First-principles data

formula; symmetry; case; method; calculated band gap [eV]
LiPoO₂Br; P2₁/m; (010) facet, 8.2 Å film; HSE06 hybrid DFT; 3.86
Rh₃Y₂Si; P6₃/mmc; (101̄0) facet, 9.5 Å film; DFT (PBEsol); 0.00